Calculated properties

At the hybrid DFT (HSE06) level, a neutral carbon self-interstitial in Nb₂WCrC₂ (space group #99) (24-atom cell, from the pure elements) (remark: doubtful: it includes the strain energy of another functional's geometry) shows a formation energy of 1.1 eV.
At the DFT (r2SCAN) level, a neutral Mn vacancy in Ti2MnPd9 (space group P4/mmm) (48-atom cell, from the pure elements) (remark: doubtful: it includes the strain energy of another functional's geometry) shows a formation energy of 2.5 eV.
At the DFT (r2SCAN) level, a neutral Al-on-Sc antisite in Sc2AuAl3 (space group R-3m) (24-atom cell, from the pure elements) shows a formation energy of 1.8 eV.
At the rev-vdW-DF2 level, a neutral vacancy on the tellurium sublattice (site 5 of 6) in ordered W₀.₂₅Mo₀.₇₅S₀.₅Te₁.₅ (space group #8) (24-atom cell, from the pure elements) (remark: doubtful: it includes the strain energy of another functional's geometry) shows a formation energy of 2.8 eV.